Computed values

| formula | symmetry | system | functional | ground-state Bader charge of Sn [e] | Bader charge difference Δq of Sn (defective minus pristine crystal) [e] |
|---|---|---|---|---|---|
| rutile tin(IV) oxide | P4$_2$/mnm | Ca$_{Sn}$ defect, charge -2, atom: Sn with 6 O at 1.99 to 2.09 Å, 3.2 Å from the defect | r²SCAN | 2.58 | 0.00 |